Simulation summary

Compound & Symmetry & Functional & Work function φ [eV] \\
\hline
Ti₂CuSi₄(171) slab & Cmcm & r²SCAN & 4.54 \\